Relaxed structures from a DFT study of Al on Hf's site next to Nb on Hf's site in HfO2 (P21/c)

They can include metastable forms, forms that only their symmetry keeps from distorting, and reference structures, such as a clean host or a free molecule. Many lattices were held, and may come from another functional. Learned potentials proposed many of the starting structures, and made any amorphous part.

A supercell with the defect (1 Al, 46 Hf, 1 Nb and 96 O atoms, charge +1, net moment 1 μB), relaxed in HSE06:
144
Lattice="-4.2489 10.3633 -5.2169 4.2489 10.3633 5.2169 11.0918 -5.1816 -5.2374" pbc="T T T"
Hf 7.745 5.399 -8.934
O 6.172 6.504 -7.972
O 6.641 3.843 -7.72
O 6.649 9.032 -7.721
O 8.493 6.068 -7.056
O 8.494 11.261 -7.068
O 8.491 0.868 -7.049
O 3.362 6.051 -7.039
Hf 5.057 4.942 -6.752
Hf 5.083 10.147 -6.758
Hf 7.313 2.363 -6.327
Hf 2.184 7.549 -6.31
Hf 7.302 7.552 -6.323
O 9.009 -1.706 -6.019
O 3.864 3.432 -5.97
O 9.015 3.47 -6.035
O -1.186 8.63 -6.009
O 3.888 8.66 -6.004
O 9.007 8.667 -6.024
O 10.868 -3.911 -5.4
O 10.871 1.269 -5.369
O 5.735 6.432 -5.352
O 10.847 6.439 -5.351
O 5.75 11.626 -5.373
O 5.713 1.266 -5.335
O 0.633 6.41 -5.333
O 0.624 11.618 -5.339
O 10.86 11.611 -5.345
O 6.199 3.919 -5.103
O 1.12 9.096 -5.097
O 6.202 9.1 -5.082
O 8.045 1.713 -4.441
O 2.941 6.876 -4.428
O 8.051 6.9 -4.442
O -2.167 12.072 -4.431
O 2.929 12.08 -4.43
O 8.054 12.07 -4.44
Hf 9.776 -2.37 -4.157
Hf 9.761 2.812 -4.154
Hf 9.763 7.991 -4.152
Hf 4.64 13.176 -4.174
Hf 9.769 13.17 -4.15
Hf 4.701 2.822 -4.133
Hf -0.459 7.982 -4.131
Hf 4.631 7.989 -4.135
Hf -0.464 13.171 -4.139
Hf 6.878 0.211 -3.704
Hf 12.005 0.237 -3.731
Hf 1.75 5.377 -3.703
Hf 6.878 5.419 -3.705
Hf 11.983 5.396 -3.709
Hf 1.764 10.569 -3.703
Hf 6.877 10.585 -3.721
Hf 12.003 10.56 -3.709
Hf 6.868 15.774 -3.715
O 8.58 -0.889 -3.411
O 3.43 4.217 -3.39
O 8.581 4.315 -3.422
O -1.631 9.486 -3.403
O 3.503 9.516 -3.36
O 8.566 9.474 -3.398
O 8.561 14.64 -3.395
O 3.468 14.681 -3.428
O 10.426 1.337 -2.759
O 5.304 11.672 -2.796
O 5.302 1.343 -2.735
O 0.209 6.502 -2.724
O 5.31 6.535 -2.736
O 10.423 6.513 -2.737
O 0.238 11.696 -2.717
O 10.425 11.689 -2.735
O 5.303 16.883 -2.733
O 5.763 -1.33 -2.508
O 0.664 3.809 -2.501
O 5.777 3.857 -2.516
O 10.892 3.854 -2.515
O 0.685 9.026 -2.493
O 10.893 9.027 -2.514
O 0.666 14.218 -2.501
O 5.763 14.197 -2.524
O 5.718 9.084 -2.415
O 12.76 6.083 -1.852
O 2.497 0.83 -1.823
O 7.613 0.876 -1.825
O 2.526 6.075 -1.839
O 7.607 6.082 -1.818
O 2.553 11.196 -1.804
O 7.607 11.25 -1.795
O 2.502 16.418 -1.817
Hf 4.217 -0.219 -1.531
Hf -0.89 4.944 -1.528
Hf 4.219 4.97 -1.526
Hf 9.328 4.979 -1.54
Hf -0.893 10.147 -1.524
Hf 9.334 10.148 -1.537
Nb 4.214 10.175 -1.477
Hf -0.899 15.334 -1.528
Hf 4.2 15.326 -1.538
Hf 6.373 12.733 -1.171
Hf 1.355 2.347 -1.123
Hf 6.436 2.373 -1.095
Hf 11.562 2.386 -1.113
Hf 1.327 7.55 -1.093
Hf 6.447 7.581 -1.071
Hf 11.554 7.556 -1.097
Hf 1.327 12.748 -1.077
Hf 1.336 17.913 -1.07
O 3.047 3.465 -0.802
O 8.143 3.473 -0.82
O 13.275 3.484 -0.808
O 3.098 8.733 -0.829
O 8.151 8.659 -0.799
O 3.017 13.849 -0.803
O 4.707 11.707 -0.383
O 4.871 6.484 -0.125
O 9.981 6.45 -0.127
O 0.242 3.934 0.113
O 5.345 3.946 0.099
O 10.46 3.936 0.09
O 0.247 9.105 0.107
O 10.461 9.116 0.101
O 5.372 14.236 0.11
O 0.244 14.272 0.109
O 0.244 19.471 0.117
O 5.314 9.295 0.181
O 2.108 6.92 0.756
O 7.161 6.926 0.801
O 12.313 6.88 0.772
O 7.049 11.882 0.831
O 2.072 12.057 0.777
O 2.083 17.249 0.804
Hf 3.832 8.036 1.097
Hf 8.872 8.02 1.085
Hf 3.803 13.11 1.067
Hf 5.999 5.407 1.522
O 2.613 4.312 1.803
O 2.599 9.464 1.826
O 7.666 9.502 1.809
Al 6.038 10.366 1.824
O 2.618 14.634 1.811
O 4.554 11.593 2.353
O 4.443 6.541 2.496
O 4.985 9.035 2.728
Hf 3.369 10.155 3.67
